DFT results

Formula, Symmetry, System, Method, Remark, ⁹¹Zr Fermi contact term A_iso [MHz]
baddeleyite (zirconium dioxide), -, "nitrogen-yttrium pair (NO–YZr), charge +1, spin 1/2, on the O site with 3 Zr at a mean 2.09 Å, about C1 symmetry, nucleus: Zr with 6 O at 2.07 to 2.28 Å and 1 N at 2.28 Å, 2.28 Å from the atom with the most spin", DD-PBE0 on HSE06 geometries, the isotropic part is numerically unsure by about 3 MHz; the isotropic part lacks core polarization, 8.97
HfZrO4, Pc, "Sr on Hf's site next to a vacancy of O, polar orthorhombic phase, Hf and Zr in alternate (001) planes, charge -1, spin 1/2, on the O site with 2 Hf and 1 Zr at a mean 2.11 Å, about C1 symmetry, nucleus: Zr with 7 O at 2.04 to 2.27 Å, 3.53 Å from the atom with the most spin", DD-PBE0 on HSE06 geometries, the isotropic part is numerically unsure by about 3 MHz; the isotropic part lacks core polarization, -16.4